First-principles data

Task: estimate the B3LYP-D4/C-PCM with 12 explicit outer waters result for the [Mo(OH)3(H2O)3] species in an aqueous medium (oct., spin mult. 4).
Answer: mean bond length from Mo to hydroxide 2.080 Å, mean bond length from Mo to water 2.219 Å, mean number of hydrogen bonds donated to the outer waters 8.7 and mean number of hydrogen bonds accepted from the outer waters 6

Q: What does B3LYP-D4/C-PCM with 12 explicit outer waters give for the [Mo(OH)4(H2O)2] species in an aqueous medium (six-coordinate octahedral, total spin 1)?
A: The mean bond length from Mo to hydroxide is 1.981 Å, the mean bond length from Mo to water is 2.243 Å, the mean number of hydrogen bonds donated to the outer waters is 7 and the mean number of hydrogen bonds accepted from the outer waters is 6.5.